{"formula": "C₆Si₅Sn", "sg": "P3m1", "case": "at p = 5 GPa", "xc": "DFT-PBEsol", "change in volume [%]": -2.342}
{"formula": "GaAlBN3", "sg": "P3m1", "case": "at 12 GPa", "xc": "DFT-PBE", "change in volume [%]": -4.994}
{"formula": "InO₃Sc", "sg": "R32", "case": "at p = 6 GPa", "xc": "DFT-PBEsol", "change in volume [%]": -3.139}
{"formula": "In2GaAlO6", "sg": "P-6m2", "case": "at 9 GPa", "xc": "DFT-PBE", "change in volume [%]": -4.524}
{"formula": "AlRu₃Si₂W₃", "sg": "P6̄2m", "case": "at p = 4 GPa", "xc": "DFT-PBE", "change in volume [%]": -1.636}
{"formula": "CGeSn₂", "sg": "P4̄m2", "case": "at p = 2 GPa", "xc": "DFT-PBE", "change in volume [%]": -2.689}
{"formula": "GaAlNP", "sg": "R3m", "case": "at 5 GPa", "xc": "DFT-PBE", "change in volume [%]": -4.451}
{"formula": "Cl₉In₅", "sg": "R3̄c", "case": "at p = 6 GPa", "xc": "DFT-PBEsol", "change in volume [%]": -17.14}
{"formula": "Sr2ZrTiO6", "sg": "I4/m", "case": "at 4 GPa", "xc": "DFT-PBE", "change in volume [%]": -2.424}
{"formula": "NbBGe2", "sg": "R3m", "case": "at 20 GPa", "xc": "DFT-PBEsol", "change in volume [%]": -11.45}
{"formula": "MgGa2SiO6", "sg": "P-6m2", "case": "at 1.5 GPa", "xc": "DFT-PBE", "change in volume [%]": -1.274}
{"formula": "Y2AgGa", "sg": "P4/mmm", "case": "at 1.5 GPa", "xc": "DFT-PBEsol", "change in volume [%]": -1.937}
{"formula": "Co₉Fe", "sg": "P6̄m2", "case": "at p = 1.5 GPa", "xc": "DFT-PBE", "change in volume [%]": -0.713}
{"formula": "Ba₂O₆RuTi", "sg": "P4/mmm", "case": "at p = 4 GPa", "xc": "DFT-PBE", "change in volume [%]": -2.300}
{"formula": "CdZn3S2Se2", "sg": "P3m1", "case": "at 2 GPa", "xc": "DFT-PBE", "change in volume [%]": -3.219}
{"formula": "CGe₃PbSi₃", "sg": "R3m", "case": "at p = 3 GPa", "xc": "DFT-r2SCAN", "change in volume [%]": -3.252}
{"formula": "AlLa₂O₆Sc", "sg": "P4/mmm", "case": "at p = 1.5 GPa", "xc": "DFT-PBEsol", "change in volume [%]": -0.786}
{"formula": "HfNbNi₂", "sg": "P4/mmm", "case": "at p = 9 GPa", "xc": "DFT-PBEsol", "change in volume [%]": -4.294}
{"formula": "GeLuNbO₈Si", "sg": "I4̄m2", "case": "at p = 4 GPa", "xc": "DFT-PBE", "change in volume [%]": -1.998}
{"formula": "MoNW", "sg": "R3m", "case": "at p = 1.5 GPa", "xc": "DFT-PBEsol", "change in volume [%]": -0.424}
{"formula": "Co2RhNiP2", "sg": "P-62m", "case": "at 5 GPa", "xc": "DFT-PBE", "change in volume [%]": -2.395}
{"formula": "CdPbTe₂", "sg": "I4/mcm", "case": "at p = 1.5 GPa", "xc": "DFT-r2SCAN", "change in volume [%]": -3.308}
{"formula": "NbO₄Y", "sg": "P4̄m2", "case": "at p = 5 GPa", "xc": "DFT-r2SCAN", "change in volume [%]": -2.599}
{"formula": "Si2CGe", "sg": "P3m1", "case": "at 6 GPa", "xc": "DFT-PBEsol", "change in volume [%]": -5.325}
{"formula": "CoSb₆Te₂", "sg": "P6̄2m", "case": "at p = 1 GPa", "xc": "DFT (LDA)", "change in volume [%]": -1.776}
{"formula": "MgP₂Ru", "sg": "R3m", "case": "at p = 3 GPa", "xc": "DFT-PBE", "change in volume [%]": -3.359}
{"formula": "Ga₂SeTe", "sg": "P6̄m2", "case": "at p = 2 GPa", "xc": "PBE+D3(BJ)", "change in volume [%]": -5.659}
{"formula": "OV", "sg": "I4/mmm", "case": "at p = 2 GPa", "xc": "DFT-PBE", "change in volume [%]": -1.080}
{"formula": "Cl₅KSn₂", "sg": "I4/mcm", "case": "at p = 4 GPa", "xc": "DFT-PBE", "change in volume [%]": -17.68}
{"formula": "O₄TiZr", "sg": "P4̄m2", "case": "at p = 3 GPa", "xc": "DFT-PBEsol", "change in volume [%]": -1.599}
{"formula": "YCuOS", "sg": "Pmm2", "case": "at 10 GPa", "xc": "DFT-PBEsol", "change in volume [%]": -8.349}
{"formula": "BaH₆Pb", "sg": "R3̄m", "case": "at p = 8 GPa", "xc": "DFT-PBEsol", "change in volume [%]": -15.26}